Simulation summary

CoAsO4 (C2/m) by rVV10+U => mean electron effective mass 1.06 m_e
Cs<sub>4</sub>RhO<sub>4</sub> (C2/m, #12) by HISS (remark: doubtful) => mean electron effective mass 2.51 m_e
BaAlGaSe<sub>4</sub> (Ama2, #40) by AM05 => mean electron effective mass 0.45 m_e
Zr<sub>3</sub>Mn<sub>3</sub>Ir<sub>3</sub>SiGe<sub>2</sub> (Imm2, #44) by r2SCAN (remark: doubtful) => mean electron effective mass 1.48 m_e
FrAg<sub>2</sub>CuS<sub>2</sub> (C2/m, #12) by PBEsol => mean electron effective mass 0.44 m_e
Ag2Al6AsP3Te4 (Fmm2) by HSE06 => mean electron effective mass 0.39 m_e
RaCoO6At (P312) by HSE12 => mean electron effective mass 0.77 m_e
InGa3P3As (Pm) by PBEsol => mean electron effective mass 0.09 m_e
NiV<sub>2</sub>F<sub>12</sub> (P-1, #2) by HSE06 (remark: doubtful) => mean electron effective mass 7.18 m_e
MgCdCoAs<sub>2</sub>O<sub>8</sub> (P1, #1) by r2SCAN => mean electron effective mass 0.40 m_e
GaAlSeS (P3m1), sheet, 1 layer by LDA => mean electron effective mass 0.51 m_e
Sn<sub>3</sub>S<sub>4</sub>Se<sub>2</sub> (R3, #146), nanosheet, 2 layers by MS-PBEl => mean electron effective mass 0.37 m_e